Simulation summary

At the r2SCAN meta-GGA level, tetragonal Ti5Mo4Al intermetallic in P4/mmm, tetragonal shows a lattice constant a of 3.207 Å, a lattice constant c of 15.47 Å, a density of 6.784 g/cm³ and a mean distance to the nearest neighbour of 2.718 Å.

At the DFT (PBEsol) level, tetragonal lanthanum iron oxide (La2FeO4) in I4/mmm, tetragonal shows a lattice constant a of 3.764 Å, a lattice constant c of 12.86 Å, a density of 7.250 g/cm³ and a mean distance to the nearest neighbour of 2.131 Å.

At the r2SCAN meta-GGA level, orthorhombic hafnium tantalum silicide (Hf3Ta3Si4) in Amm2, orthorhombic shows a lattice constant a of 3.641 Å, a lattice constant b of 9.592 Å, a lattice constant c of 9.539 Å, a density of 11.87 g/cm³, a mean distance to the nearest neighbour of 2.550 Å and a shortest distance from Ta to its first shell of neighbours of 2.614 Å.

At the r2SCAN meta-GGA level, monoclinic zirconium vanadium molybdenum nitride (ZrVMo2N4) in P2/m, monoclinic (P2/m chemical order, 44% hetero-pairs) shows a lattice constant a of 4.976 Å, a lattice constant b of 2.911 Å, a lattice constant c of 5.642 Å, a density of 7.927 g/cm³ and a mean distance to the nearest neighbour of 2.149 Å.

According to r2SCAN+D3(BJ), trigonal Al3B5N5P3 in P3m1, trigonal has a lattice constant a of 2.738 Å, a lattice constant c of 25.79 Å, a density of 2.955 g/cm³ and a mean distance to the nearest neighbour of 1.836 Å.

At the r2SCAN meta-GGA level, monoclinic Ti2TaNbCo4Al4 in Cm, monoclinic (+1.5% isotropic strain within the (001) plane) shows a lattice constant a of 5.946 Å, a lattice constant b of 8.635 Å, a lattice constant c of 6.701 Å, a density of 7.061 g/cm³, a mean distance to the nearest neighbour of 2.482 Å and a shortest distance from Ta to its first shell of neighbours of 2.607 Å.

At the HSE06 hybrid DFT level, Ba2Pb4HfO8 in I4/mmm (at 9 GPa) shows a lattice constant a of 7.157 Å, a lattice constant c of 10.15 Å, a density of 9.003 g/cm³, a mean distance to the nearest neighbour of 2.327 Å, a shortest distance from O to its first shell of neighbours of 2.080 Å and a longest distance from O to its first shell of neighbours of 2.538 Å.

At the r2SCAN meta-GGA level, monoclinic Ba3Al2In4 intermetallic in C2/m, monoclinic (pressurized to 1.5 GPa) shows a lattice constant a of 12.19 Å, a lattice constant b of 4.976 Å, a lattice constant c of 9.599 Å, a density of 5.469 g/cm³, a mean distance to the nearest neighbour of 3.033 Å and a shortest distance from Al to its first shell of neighbours of 2.772 Å.

At the DFT (PBEsol) level, monoclinic sodium scandium chromium selenide (Na2ScCrSe4) in P2/m, monoclinic (all spins aligned parallel) shows a lattice constant a of 6.534 Å, a lattice constant b of 3.803 Å, a lattice constant c of 7.214 Å, a density of 4.466 g/cm³ and a mean distance to the nearest neighbour of 2.675 Å.

According to DFT (PBEsol), rhombohedral Cs4Na4Tl4BiSb3 in R3m, rhombohedral has a lattice constant a of 10.38 Å, a lattice constant c of 19.63 Å, a density of 5.482 g/cm³ and a mean distance to the nearest neighbour of 3.262 Å.

According to r2SCAN meta-GGA, Ga4NAs3 in Cm (at 5 GPa) has a lattice constant a of 12.39 Å, a lattice constant b of 3.750 Å, a lattice constant c of 6.492 Å, a density of 5.801 g/cm³, a mean distance to the nearest neighbour of 2.175 Å and a shortest distance from As to its first shell of neighbours of 2.330 Å.

At the HSE06+D3 level, monoclinic indium gallium selenide (In5GaSe6) in Cm, monoclinic shows a lattice constant a of 20.71 Å, a lattice constant b of 3.977 Å, a lattice constant c of 8.828 Å, a density of 5.291 g/cm³, a mean distance to the nearest neighbour of 2.591 Å and a β of the conventional cell of 105.3 °.

At the r2SCAN meta-GGA level, orthorhombic hafnium molybdenum tungsten silicide (HfMoW2Si4) in Pmmm, orthorhombic shows a lattice constant a of 3.342 Å, a lattice constant b of 4.601 Å, a lattice constant c of 7.792 Å, a density of 10.46 g/cm³ and a mean distance to the nearest neighbour of 2.544 Å.

At the r2SCAN meta-GGA level, tetragonal Ti2ZnGa intermetallic in P4/mmm, tetragonal (+2.4% isotropic strain within the (001) plane) shows a lattice constant a of 4.099 Å, a lattice constant c of 3.707 Å, a density of 6.155 g/cm³, a mean distance to the nearest neighbour of 2.763 Å, a shortest distance from Zn to its first shell of neighbours of 2.763 Å and a longest distance from Zn to its first shell of neighbours of 2.898 Å.

At the r2SCAN meta-GGA level, monoclinic Cu2ZnGeS2Te2 in C2, monoclinic shows a lattice constant a of 12.55 Å, a lattice constant b of 5.650 Å, a lattice constant c of 5.643 Å, a density of 5.387 g/cm³, a mean distance to the nearest neighbour of 2.368 Å and a β of the conventional cell of 115.8 °.

According to r2SCAN meta-GGA, tetragonal zinc molybdenum oxide (ZnMoO4) in I4_1/a, tetragonal (remark: doubtful) has a lattice constant a of 4.805 Å, a lattice constant c of 11.65 Å and a mean distance to the nearest neighbour of 1.832 Å.

According to DFT (PBEsol), Co3PtNi2 in P2/m (+1.5% uniaxial strain along [010]) has a lattice constant a of 4.352 Å, a lattice constant b of 2.582 Å, a lattice constant c of 6.107 Å, a density of 11.84 g/cm³, a mean distance to the nearest neighbour of 2.446 Å and a shortest distance from Co to its first shell of neighbours of 2.399 Å.

At the r2SCAN meta-GGA level, orthorhombic TaCoAg intermetallic in Cmcm, orthorhombic (uniaxial strain ∥ [010]: -1.6%) shows a lattice constant a of 2.943 Å, a lattice constant b of 15.72 Å, a lattice constant c of 3.938 Å, a density of 12.68 g/cm³, a mean distance to the nearest neighbour of 2.513 Å and a shortest distance from Ag to its first shell of neighbours of 2.533 Å.

According to r2SCAN meta-GGA, tetragonal Ta3Cu5 intermetallic in P4/mmm, tetragonal (+2.4% isotropic strain within the (001) plane) has a lattice constant a of 2.834 Å, a lattice constant c of 14.05 Å, a density of 12.67 g/cm³, a mean distance to the nearest neighbour of 2.603 Å, a shortest distance from Ta to its first shell of neighbours of 2.728 Å and a longest distance from Ta to its first shell of neighbours of 2.834 Å.

According to HSE06 hybrid DFT, monoclinic strontium calcium magnesium oxide (SrCaMg4O6) in C2/m, monoclinic (+1% isotropic strain within the (001) plane) has a lattice constant a of 5.316 Å, a lattice constant b of 10.60 Å, a lattice constant c of 5.235 Å, a density of 3.706 g/cm³, a mean distance to the nearest neighbour of 2.112 Å and a shortest distance from Ca to its first shell of neighbours of 2.618 Å.

At the DFT (PBEsol) level, trigonal neptunium hydride (NpH3) in P-3m1, trigonal (+3.6% isotropic strain within the (0001) plane) shows a lattice constant a of 3.742 Å, a lattice constant c of 6.436 Å, a density of 10.21 g/cm³, a mean distance to the nearest neighbour of 2.056 Å, a shortest distance from H to its first shell of neighbours of 1.949 Å and a longest distance from H to its first shell of neighbours of 2.507 Å. When unstrained NpH3 (P-3c1) is measured, the density is 9.64 g/cm³ (298 K).

According to DFT (PBEsol), Sb2CrO2S3 in I4/mmm (no spin) has a lattice constant a of 3.572 Å, a lattice constant c of 19.28 Å, a density of 5.721 g/cm³ and a mean distance to the nearest neighbour of 2.245 Å.

According to r2SCAN meta-GGA, rhombohedral PdAu intermetallic in R-3m, rhombohedral (+3% isotropic strain within the (11-20) plane) has a lattice constant a of 2.901 Å, a lattice constant c of 14.22 Å, a density of 15.03 g/cm³, a mean distance to the nearest neighbour of 2.777 Å, a shortest distance from Au to its first shell of neighbours of 2.777 Å and a longest distance from Au to its first shell of neighbours of 2.915 Å.

According to r2SCAN meta-GGA, orthorhombic Cr3Fe intermetallic in Cmcm, orthorhombic (-0.8% isotropic strain within the (001) plane) has a lattice constant a of 5.580 Å, a lattice constant b of 7.962 Å, a lattice constant c of 4.025 Å, a density of 7.868 g/cm³, a mean distance to the nearest neighbour of 2.420 Å and a shortest distance from Fe to its first shell of neighbours of 2.418 Å.

At the r2SCAN meta-GGA level, Sr2MnO3 in C2/c (+1% biaxial strain in the (001) plane) (remark: not the ground state) shows a lattice constant a of 5.705 Å, a lattice constant b of 11.20 Å, a lattice constant c of 11.91 Å, a density of 4.866 g/cm³, a mean distance to the nearest neighbour of 2.167 Å and a shortest distance from Sr to its first shell of neighbours of 2.461 Å.

According to r2SCAN meta-GGA, hexagonal TiPdNiAl intermetallic in P-6m2, hexagonal has a lattice constant a of 4.093 Å, a lattice constant c of 7.975 Å, a density of 6.889 g/cm³, a mean distance to the nearest neighbour of 2.511 Å, a shortest distance from Ti to its first shell of neighbours of 2.647 Å and a longest distance from Ti to its first shell of neighbours of 2.969 Å.

According to HSE06 hybrid DFT, orthorhombic P4N6O in Pnnm, orthorhombic has a lattice constant a of 6.124 Å, a lattice constant b of 6.855 Å, a lattice constant c of 6.827 Å, a density of 2.595 g/cm³ and a mean distance to the nearest neighbour of 1.577 Å.

According to r2SCAN meta-GGA, SnSi4 in I-4m2 (+2% biaxial strain in the (001) plane) has a lattice constant a of 4.076 Å, a lattice constant c of 28.00 Å, a density of 3.300 g/cm³, a mean distance to the nearest neighbour of 2.442 Å, a shortest distance from Sn to its first shell of neighbours of 2.570 Å and a longest distance from Sn to its first shell of neighbours of 2.570 Å.

At the DFT (PBEsol) level, cubic barium copper titanium hydride (BaCuTiH6) in F-43m, cubic (uniaxial strain ∥ [111]: -0.5%) shows a lattice constant a of 7.550 Å, a density of 3.933 g/cm³, a mean distance to the nearest neighbour of 1.936 Å, a shortest distance from H to its first shell of neighbours of 1.830 Å, a longest distance from H to its first shell of neighbours of 1.954 Å and a mean transverse strain of 0.202 %.

According to r2SCAN+rVV10, monoclinic CuSiS2Se in C2/m, monoclinic (+2.4% isotropic strain within the (001) plane) has a lattice constant a of 13.04 Å, a lattice constant b of 3.469 Å, a lattice constant c of 9.410 Å, a density of 3.682 g/cm³, a mean distance to the nearest neighbour of 2.202 Å and a shortest distance from Se to its first shell of neighbours of 2.280 Å.

At the r2SCAN meta-GGA level, monoclinic molybdenum chromium carbide (Mo2Cr3C2) in C2/m, monoclinic (uniaxial strain ∥ [100]: +1.2%) shows a lattice constant a of 8.561 Å, a lattice constant b of 2.855 Å, a lattice constant c of 6.602 Å, a density of 8.422 g/cm³, a mean distance to the nearest neighbour of 2.095 Å and a shortest distance from Cr to its first shell of neighbours of 2.016 Å.

At the r2SCAN+rVV10 level, Sn4Zn4Te3Se5 in Cmm2 (Cmm2 order with 58% unlike pairs) shows a lattice constant a of 8.622 Å, a lattice constant b of 8.696 Å, a lattice constant c of 12.08 Å, a density of 5.551 g/cm³ and a mean distance to the nearest neighbour of 2.684 Å.